Computed values

- SnPb3O4 (#107), atomically thin sheet, thickness of 3 layers: r2SCAN+rVV10 computed minimum direct band gap 1.031 eV
- MnTiP2 (#164): PBE computed band-gap energy 0.00 eV